Simulation summary

According to r2SCAN meta-GGA, BaCaZn (space group C2/m) has a lattice parameter a of 16.56 Å, a length of lattice vector b of 4.543 Å, a c-axis length of 6.423 Å, a mass per unit volume of 3.457 g/cm³, an average nearest-neighbour interatomic distance of 3.037 Å and a lattice angle β of the conventional cell of 105.1 deg.
According to r2SCAN meta-GGA, a Cd_Al center (site 2 of 2) in Sc₉Al₃N₂ (space group P-3m1, No. 164) (1 in 6) has a lattice parameter a of 6.262 Å, a c-axis length of 7.687 Å, a mean dopant-site bond length (CN = 12) of 3.148 Å and a per-atom volume change ΔV/V0 of 0.602 %.
According to r2SCAN meta-GGA, a Si_Ti center in δ′-dititanium nitride (space group I4₁/amd, No. 141) (12.5% Si) has a lattice parameter a of 4.114 Å, a c-axis length of 8.560 Å, a mean dopant-site bond length (CN = 3) of 2.018 Å and a per-atom volume change ΔV/V0 of -3.997 %.
According to r2SCAN meta-GGA, a C_N center (next to 1 Hf and 5 Zr) in HfZr₃N₄ (space group C2/m, No. 12) (12.5% C) has a lattice parameter a of 10.75 Å, a length of lattice vector b of 3.239 Å, a c-axis length of 5.624 Å, a mean dopant-site bond length (CN = 6) of 2.272 Å and a per-atom volume change ΔV/V0 of 1.070 %.